When Li5Cl4Br in I4/mmm (at 8 GPa) is calculated with PBEsol, the calculated band gap is 6.05 eV.
We ran mBJ on ordered Mg0.5Cd0.5Ge0.5Si0.5O3 in R3, No. 146 (biaxially strained by +1.5% in the (0001) plane) and found that its calculated band gap is 4.83 eV.
We ran AM05 on cubic perovskite MgTiO3 and found that its calculated band gap is 1.78 eV. Experiment gives MgTiO3 (geikielite, R-3) a band gap of 3.7 eV.
When GaAl5P6 in Pm, No. 6 is calculated with HSE06@PBE, the calculated band gap is 2.29 eV.
We ran optB86b-vdW on ordered Hf0.25Zr0.5Ti0.25O2 in Pmm2, No. 25 (12 GPa) and found that its calculated band gap is 1.87 eV.
When GeC3O8 in C2 (+4.5% biaxial strain in the (001) plane) is calculated with PBEsol, the calculated band gap is 3.90 eV.
When ordered Ge0.125Si0.875 in Pmm2, No. 25 is calculated with rSCAN, the calculated band gap is 0.72 eV.
When In3GaAl2P6 in P3m1, No. 156 is calculated with PBEsol, the calculated band gap is 0.80 eV.
We ran LDA on NbMoCN in R3m, No. 160 (biaxially strained by -2% in the (0001) plane) and found that its calculated band gap is 0.00 eV.
When Cd2Ga2O5 in P-3m1, No. 164 (6 GPa) is calculated with PBE0@PBE, the calculated band gap is 2.71 eV.
We ran LDA on Cs3TaO8 in I-42m, No. 121 (biaxially strained by -1.5% in the (110) plane) and found that its calculated band gap is 3.47 eV.
When Sn2GeSiO8 in Cmm2 is calculated with PBE, the calculated band gap is 1.15 eV.
When cubic PbZrO3 in Pm-3m, No. 221 (Pm-3m starting model) is calculated with HSE06@PBE, the calculated band gap is 3.50 eV.
When CuAlTi2O6 in R3 (-2.25% biaxial strain in the (0001) plane) is calculated with r2SCAN, the calculated band gap is 1.11 eV.
When Ta2Re2S7Se in P3m1 is calculated with PBE+D3(BJ), the calculated band gap is 0.00 eV.
We ran PBEsol on ordered Ta0.5Nb0.5P in Imm2, No. 44 (biaxially strained by +1% in the (010) plane) and found that its calculated band gap is 0.00 eV.